Simulation summary

We ran rev-vdW-DF2 on the reaction Cu(hfac)(vtms)(g) + 2 Al(CH3CH(CH2)CH3)3(g) → CuAl2(s) + vtms(g) + 19/8 CH3C(CH2)CH3(g) + 13/2 CH2CCH2(g) + 2 H2O(g) + 6 HF(g) (hfac: hexafluoroacetylacetonate, vtms: vinyltrimethylsilane, SiC5H12) (remark: this method missed its lab check, putting depositions too far uphill) and found that its electronic contribution to the reaction energy is 12.53 eV, its Gibbs free energy change at 200 °C for gaseous reactants and products each at 1 bar is -0.04 eV, its Gibbs free energy change at 300 °C for gaseous reactants and products each at 1 bar is -2.40 eV and its Gibbs free energy change at 400 °C for gaseous reactants and products each at 1 bar is -4.75 eV.

When the reaction Sc(acac)3(g) + SiH2I2(g) → ScSi(s) + 9/2 C2H2(g) + 6 CO(g) + 7 H2(g) + 2 I(g) (acac: acetylacetonate) is calculated with rev-vdW-DF2 (remark: this method missed its lab check, putting depositions too far uphill), the electronic contribution to the reaction energy is 28.35 eV, the Gibbs free energy change at 200 °C for gaseous reactants and products each at 1 bar is 14.42 eV, the Gibbs free energy change at 300 °C for gaseous reactants and products each at 1 bar is 11.96 eV and the Gibbs free energy change at 400 °C for gaseous reactants and products each at 1 bar is 9.50 eV.

When the reaction TiCpCl3(g) + 7/6 Si3H8(g) → TiSi2(s) + 3/2 SiCl2(g) + 5/2 C2H4(g) + 13/6 H2(g) is calculated with optB88-vdW//rev-vdW-DF2 (remark: this method missed its lab check, putting depositions too far uphill), the electronic contribution to the reaction energy is 2.59 eV, the Gibbs free energy change at 200 °C for gaseous reactants and products each at 1 bar is 0.21 eV, the Gibbs free energy change at 300 °C for gaseous reactants and products each at 1 bar is -0.29 eV and the Gibbs free energy change at 400 °C for gaseous reactants and products each at 1 bar is -0.79 eV.

We ran r2SCAN+rVV10//rev-vdW-DF2 on the reaction TiCl4(g) + 7/4 N2H4(g) → TiN(s) + 3/4 N2(g) + 4 HCl(g) + NH3(g) (remark: this method missed its lab check, putting depositions too far uphill) and found that its electronic contribution to the reaction energy is -0.12 eV, its Gibbs free energy change at 200 °C for gaseous reactants and products each at 1 bar is -2.44 eV, its Gibbs free energy change at 300 °C for gaseous reactants and products each at 1 bar is -2.82 eV and its Gibbs free energy change at 400 °C for gaseous reactants and products each at 1 bar is -3.20 eV.

We ran rev-vdW-DF2 on the reaction Ru(dmpd)2(g) + 3 HCHO(g) → Ru(s) + 2 CH3CCH(g) + 4 C2H2(g) + 3 CO(g) + 6 H2(g) (dmpd: 2,4-dimethylpentadienyl) (remark: this method missed its lab check, putting depositions too far uphill) and found that its electronic contribution to the reaction energy is 14.89 eV, its Gibbs free energy change at 200 °C for gaseous reactants and products each at 1 bar is 5.34 eV, its Gibbs free energy change at 300 °C for gaseous reactants and products each at 1 bar is 3.69 eV and its Gibbs free energy change at 400 °C for gaseous reactants and products each at 1 bar is 2.03 eV.

When the reaction Ru(acac)2(CO)2(g) + Al(CH3CH(CH2)CH3)3(g) → RuAl(s) + 9/2 CH3C(CH2)CH3(g) + 6 CO(g) + 5/2 H2(g) (acac: acetylacetonate) is calculated with r2SCAN+rVV10//rev-vdW-DF2 (remark: this method missed its lab check, putting depositions too far uphill), the electronic contribution to the reaction energy is 8.71 eV, the Gibbs free energy change at 200 °C for gaseous reactants and products each at 1 bar is -0.39 eV, the Gibbs free energy change at 300 °C for gaseous reactants and products each at 1 bar is -2.04 eV and the Gibbs free energy change at 400 °C for gaseous reactants and products each at 1 bar is -3.69 eV.

We ran optB88-vdW//rev-vdW-DF2 on the reaction 2/3 Al(CH3)3(g) + MoO2I2(g) → Mo(s) + 2/3 AlI3(g) + 2 CO(g) + 3 H2(g) (remark: this method missed its lab check, putting depositions too far uphill) and found that its electronic contribution to the reaction energy is 2.99 eV, its Gibbs free energy change at 200 °C for gaseous reactants and products each at 1 bar is 0.13 eV, its Gibbs free energy change at 300 °C for gaseous reactants and products each at 1 bar is -0.34 eV and its Gibbs free energy change at 400 °C for gaseous reactants and products each at 1 bar is -0.82 eV.

We ran RPBE//rev-vdW-DF2 on the reaction Ni(acac)2(g) + 23/2 O2(g) → Ni(s) + 10 CO2(g) + 7 H2O(g) (acac: acetylacetonate) (remark: this method missed its lab check, putting depositions too far uphill) and found that its electronic contribution to the reaction energy is -46.96 eV, its Gibbs free energy change at 200 °C for gaseous reactants and products each at 1 bar is -49.61 eV, its Gibbs free energy change at 300 °C for gaseous reactants and products each at 1 bar is -50.19 eV and its Gibbs free energy change at 400 °C for gaseous reactants and products each at 1 bar is -50.77 eV.

When the reaction Zr(N(CH3)2)3Cp(g) + 4 SiH3Cl(g) → ZrSi2(s) + CpH(g) + 3 CH3NCH2(g) + 2 SiCl2(g) + 7 H2(g) is calculated with rev-vdW-DF2 (remark: this method missed its lab check, putting depositions too far uphill), the electronic contribution to the reaction energy is 6.36 eV, the Gibbs free energy change at 200 °C for gaseous reactants and products each at 1 bar is 0.63 eV, the Gibbs free energy change at 300 °C for gaseous reactants and products each at 1 bar is -0.41 eV and the Gibbs free energy change at 400 °C for gaseous reactants and products each at 1 bar is -1.45 eV.

When the reaction Ti(CH3CH(CH3)O)4(g) + 3 Al(CH3)3(g) → Al3Ti(s) + 4 CH3CHCH2(g) + 5/3 CH3CCH(g) + 4 CO(g) + 73/6 H2(g) is calculated with rev-vdW-DF2 (remark: this method missed its lab check, putting depositions too far uphill), the electronic contribution to the reaction energy is 18.51 eV, the Gibbs free energy change at 200 °C for gaseous reactants and products each at 1 bar is 5.07 eV, the Gibbs free energy change at 300 °C for gaseous reactants and products each at 1 bar is 2.83 eV and the Gibbs free energy change at 400 °C for gaseous reactants and products each at 1 bar is 0.57 eV.

When the reaction 2 RuCl4(g) + 11 AlH(CH3)2(g) → Ru2Al3(s) + 8 AlH(CH3)Cl(g) + 3/2 H2(g) + 14 CH3(g) is calculated with rev-vdW-DF2 (remark: this method missed its lab check, putting depositions too far uphill), the electronic contribution to the reaction energy is 7.33 eV, the Gibbs free energy change at 200 °C for gaseous reactants and products each at 1 bar is 0.02 eV, the Gibbs free energy change at 300 °C for gaseous reactants and products each at 1 bar is -1.30 eV and the Gibbs free energy change at 400 °C for gaseous reactants and products each at 1 bar is -2.58 eV.

When the reaction Ti(N(CH3)2)2Cl2(g) + 2 Al(CH3)3(g) + 3/2 H2(g) → TiAl(s) + Al(CH3)Cl2(g) + 2 CH3NCH2(g) + 5 CH4(g) is calculated with optB88-vdW//rev-vdW-DF2 (remark: this method missed its lab check, putting depositions too far uphill), the electronic contribution to the reaction energy is 0.10 eV, the Gibbs free energy change at 200 °C for gaseous reactants and products each at 1 bar is -1.63 eV, the Gibbs free energy change at 300 °C for gaseous reactants and products each at 1 bar is -2.00 eV and the Gibbs free energy change at 400 °C for gaseous reactants and products each at 1 bar is -2.36 eV.

We ran rev-vdW-DF2 on the reaction Rh(EtCp)(cod)(g) + 30 HCOOH(g) → Rh(s) + 45 CO(g) + 51/2 H2(g) + 15 H2O(g) (cod: 1,5-cyclooctadiene) (remark: this method missed its lab check, putting depositions too far uphill) and found that its electronic contribution to the reaction energy is 49.79 eV, its Gibbs free energy change at 200 °C for gaseous reactants and products each at 1 bar is 4.92 eV, its Gibbs free energy change at 300 °C for gaseous reactants and products each at 1 bar is -2.81 eV and its Gibbs free energy change at 400 °C for gaseous reactants and products each at 1 bar is -10.56 eV.

We ran optB88-vdW//rev-vdW-DF2 on the W(C6H6)2/CH3CH(CH3)OH process for W, W(C6H6)2(g) + 18 CH3CH(CH3)OH(g) → W(s) + 18 CH3C(CH3)O(g) + 12 CH4(g) (remark: this method missed its lab check, putting depositions too far uphill) and found that its electronic contribution to the reaction energy is -2.72 eV, its Gibbs free energy change at 200 °C for gaseous reactants and products each at 1 bar is -13.72 eV, its Gibbs free energy change at 300 °C for gaseous reactants and products each at 1 bar is -15.66 eV and its Gibbs free energy change at 400 °C for gaseous reactants and products each at 1 bar is -17.59 eV.

We ran rev-vdW-DF2 on the reaction MoH2Cp2(g) + 13/2 H2(g) + NH3(g) → MoN(s) + 2 C2H2(g) + 6 CH4(g) (remark: this method missed its lab check, putting depositions too far uphill) and found that its electronic contribution to the reaction energy is -3.08 eV, its Gibbs free energy change at 200 °C for gaseous reactants and products each at 1 bar is -2.58 eV, its Gibbs free energy change at 300 °C for gaseous reactants and products each at 1 bar is -2.65 eV and its Gibbs free energy change at 400 °C for gaseous reactants and products each at 1 bar is -2.70 eV.

We ran RPBE//rev-vdW-DF2 on the reaction 3 MoF6(g) + 7 SiH3CH3(g) → Mo3Si(s) + 6 SiF3CH3(g) + 21/2 H2(g) + CH3(g) (remark: this method missed its lab check, putting depositions too far uphill) and found that its electronic contribution to the reaction energy is -17.97 eV, its Gibbs free energy change at 200 °C for gaseous reactants and products each at 1 bar is -22.23 eV, its Gibbs free energy change at 300 °C for gaseous reactants and products each at 1 bar is -23.04 eV and its Gibbs free energy change at 400 °C for gaseous reactants and products each at 1 bar is -23.87 eV.

When the reaction 5 Mo(CO)6(g) + 3 SiH3N(CH3)2(g) → Mo5Si3(s) + 3 CH3NCH2(g) + 30 CO(g) + 6 H2(g) is calculated with r2SCAN+rVV10//rev-vdW-DF2 (remark: this method missed its lab check, putting depositions too far uphill), the electronic contribution to the reaction energy is 27.37 eV, the Gibbs free energy change at 200 °C for gaseous reactants and products each at 1 bar is 4.51 eV, the Gibbs free energy change at 300 °C for gaseous reactants and products each at 1 bar is 0.23 eV and the Gibbs free energy change at 400 °C for gaseous reactants and products each at 1 bar is -4.00 eV.

We ran rev-vdW-DF2 on the reaction 5 Ti(CH3CH(CH3)O)4(g) + 9 SiH2Cl2(g) → Ti5Si3(s) + 6 SiHCl3(g) + 20 CH3C(CH3)O(g) + 16 H2(g) (remark: this method missed its lab check, putting depositions too far uphill) and found that its electronic contribution to the reaction energy is 29.12 eV, its Gibbs free energy change at 200 °C for gaseous reactants and products each at 1 bar is 5.60 eV, its Gibbs free energy change at 300 °C for gaseous reactants and products each at 1 bar is 1.47 eV and its Gibbs free energy change at 400 °C for gaseous reactants and products each at 1 bar is -2.66 eV.

When the reaction Ni(iPr-amd)2(g) + Al(CH3)3(g) → NiAl(s) + HiPr-amd(g) + CH3CHCH2(g) + 5/3 CH3CCH(g) + CH3CN(g) + HCN(g) + 25/6 H2(g) (HiPr-amd: N,N'-diisopropylacetamidine, iPr-amd: N,N'-diisopropylacetamidinate) is calculated with r2SCAN+rVV10//rev-vdW-DF2 (remark: this method missed its lab check, putting depositions too far uphill), the electronic contribution to the reaction energy is 6.68 eV, the Gibbs free energy change at 200 °C for gaseous reactants and products each at 1 bar is 0.19 eV, the Gibbs free energy change at 300 °C for gaseous reactants and products each at 1 bar is -0.94 eV and the Gibbs free energy change at 400 °C for gaseous reactants and products each at 1 bar is -2.06 eV.

We ran rev-vdW-DF2 on the reaction Co(iPr-amd)2(g) → Co(s) + 15/2 C(s) + 2 N2(g) + 17/2 CH4(g) (iPr-amd: N,N'-diisopropylacetamidinate) (remark: this method missed its lab check, putting depositions too far uphill) and found that its electronic contribution to the reaction energy is -4.50 eV, its Gibbs free energy change at 200 °C for gaseous reactants and products each at 1 bar is -11.55 eV, its Gibbs free energy change at 300 °C for gaseous reactants and products each at 1 bar is -12.83 eV and its Gibbs free energy change at 400 °C for gaseous reactants and products each at 1 bar is -14.09 eV.

When the reaction 2 Ni(iPr-dad)2(g) + 3/2 SiHCl3(g) → Ni2Si(s) + 2 iPr-dad(g) + 1/2 SiCl4(g) + 2 CH3CHCH2(g) + 2 CH2CCH2(g) + 4 HCN(g) + 7/2 H2(g) + 5/2 HCl(g) (iPr-dad: 1,4-diisopropyl-1,4-diazabutadiene) is calculated with rev-vdW-DF2 (remark: this method missed its lab check, putting depositions too far uphill), the electronic contribution to the reaction energy is 13.23 eV, the Gibbs free energy change at 200 °C for gaseous reactants and products each at 1 bar is 1.51 eV, the Gibbs free energy change at 300 °C for gaseous reactants and products each at 1 bar is -0.59 eV and the Gibbs free energy change at 400 °C for gaseous reactants and products each at 1 bar is -2.68 eV.

We ran r2SCAN+rVV10//rev-vdW-DF2 on the reaction 1/2 [Cu(iPr-amd)]2(g) + 2 Al(CH3)3(g) → CuAl(s) + Al(iPr-amd)(CH3)2(g) + 4 CH3(g) (iPr-amd: N,N'-diisopropylacetamidinate) (remark: this method missed its lab check, putting depositions too far uphill) and found that its electronic contribution to the reaction energy is 3.77 eV, its Gibbs free energy change at 200 °C for gaseous reactants and products each at 1 bar is 1.90 eV, its Gibbs free energy change at 300 °C for gaseous reactants and products each at 1 bar is 1.57 eV and its Gibbs free energy change at 400 °C for gaseous reactants and products each at 1 bar is 1.25 eV.

We ran r2SCAN+rVV10//rev-vdW-DF2 on the reaction Co(CH2CHCH2)(CO)3(g) + 2 SiH2I2(g) → CoSi2(s) + 3/2 C2H2(g) + 3 CO(g) + 3 H2(g) + 2 I2(g) (remark: this method missed its lab check, putting depositions too far uphill) and found that its electronic contribution to the reaction energy is 7.53 eV, its Gibbs free energy change at 200 °C for gaseous reactants and products each at 1 bar is 3.02 eV, its Gibbs free energy change at 300 °C for gaseous reactants and products each at 1 bar is 2.20 eV and its Gibbs free energy change at 400 °C for gaseous reactants and products each at 1 bar is 1.38 eV.

When the reaction 2 Ni(s) + O2(g) → 2 NiO(s) is calculated with r2SCAN+rVV10//rev-vdW-DF2 (remark: not checked against measurements), the electronic contribution to the reaction energy is -5.02 eV, the Gibbs free energy change at 200 °C for gaseous reactants and products each at 1 bar is -4.16 eV, the Gibbs free energy change at 300 °C for gaseous reactants and products each at 1 bar is -3.99 eV and the Gibbs free energy change at 400 °C for gaseous reactants and products each at 1 bar is -3.82 eV.

When the reaction Pt(acac)2(g) → Pt(s) + 3 C2H4(g) + 4 CO(g) + H2(g) (acac: acetylacetonate) is calculated with optB88-vdW//rev-vdW-DF2 (remark: this method missed its lab check, putting depositions too far uphill), the electronic contribution to the reaction energy is 5.56 eV, the Gibbs free energy change at 200 °C for gaseous reactants and products each at 1 bar is -0.37 eV, the Gibbs free energy change at 300 °C for gaseous reactants and products each at 1 bar is -1.46 eV and the Gibbs free energy change at 400 °C for gaseous reactants and products each at 1 bar is -2.53 eV.

We ran optB88-vdW//rev-vdW-DF2 on the reaction 2 Ni(PF3)4(g) + 27 AlH3(N(CH3)3)(g) → Ni2Al3(s) + 24 AlF(g) + 27 N(CH3)3(g) + 57/2 H2(g) + 8 PH3(g) (remark: this method missed its lab check, putting depositions too far uphill) and found that its electronic contribution to the reaction energy is 15.28 eV, its Gibbs free energy change at 200 °C for gaseous reactants and products each at 1 bar is -25.93 eV, its Gibbs free energy change at 300 °C for gaseous reactants and products each at 1 bar is -33.94 eV and its Gibbs free energy change at 400 °C for gaseous reactants and products each at 1 bar is -41.92 eV.

We ran rev-vdW-DF2 on the reaction TaBr5(g) + H2(g) + NH3(g) → TaN(s) + 5 HBr(g) (remark: this method missed its lab check, putting depositions too far uphill) and found that its electronic contribution to the reaction energy is 2.13 eV, its Gibbs free energy change at 200 °C for gaseous reactants and products each at 1 bar is 0.58 eV, its Gibbs free energy change at 300 °C for gaseous reactants and products each at 1 bar is 0.33 eV and its Gibbs free energy change at 400 °C for gaseous reactants and products each at 1 bar is 0.08 eV.

We ran rev-vdW-DF2 on the reaction Al(C2H5)3(g) + 1/3 [CuCl]3(g) → Cu(s) + Al(C2H5)2Cl(g) + 1/2 C2H4(g) + 1/2 C2H6(g) (remark: this method missed its lab check, putting depositions too far uphill) and found that its electronic contribution to the reaction energy is -1.38 eV, its Gibbs free energy change at 200 °C for gaseous reactants and products each at 1 bar is -1.74 eV, its Gibbs free energy change at 300 °C for gaseous reactants and products each at 1 bar is -1.81 eV and its Gibbs free energy change at 400 °C for gaseous reactants and products each at 1 bar is -1.89 eV.

We ran r2SCAN+rVV10//rev-vdW-DF2 on the reaction Co(CH2CHCH2)(CO)3(g) + 3/8 (CH3)3CNH2(g) → Co(s) + 3/8 CH3C(CH2)NH2(g) + 13/8 CH2CCH2(g) + 3/2 CO2(g) (remark: this method missed its lab check, putting depositions too far uphill) and found that its electronic contribution to the reaction energy is 1.78 eV, its Gibbs free energy change at 200 °C for gaseous reactants and products each at 1 bar is 0.23 eV, its Gibbs free energy change at 300 °C for gaseous reactants and products each at 1 bar is -0.06 eV and its Gibbs free energy change at 400 °C for gaseous reactants and products each at 1 bar is -0.35 eV.